Q: What does optB88-vdW//rev-vdW-DF2 give for the SiH2Cl2* → SiH2Cl* + Cl* step on Si-terminated Mo3Si(110) at a N(CH3)2 precoverage of 3.7 nm⁻² (simulation cell of 1.35 nm² in the surface plane) (remark: the same calculation in rev-vdW-DF2 missed its lab check on clean surfaces' barriers; the layer rearranges into a higher form than its reference, and a lower one may exist; the search may have missed a lower arrangement of the layer)?
A: The transition-state energy relative to the adsorbed reactant is 0.46 eV, the activation barrier for the back reaction starting from separately adsorbed products is 0.51 eV, the apparent activation energy relative to the gas-phase reactant is -0.80 eV and the ETS(covered) − ETS(clean), both relative to the gas phase is 0.31 eV.

Task: estimate the PBEsol on rescaled r2SCAN geometries result for an oxygen interstitial defect (O_{i}) in niobium diboride (NbB2) in P6/mmm, No. 191 (1 bar O2 atmosphere, in the absence of compound formation) (remark: not checked against measurements; the real crystal is probably full of vacancies, unlike this ideal one).
Answer: log₁₀ solubility of O (O/host atomic ratio) at 100 °C -30.3, log₁₀ solubility of O (O/host atomic ratio) at 400 °C -18.9 and log₁₀ solubility of O (O/host atomic ratio) at 800 °C -13.6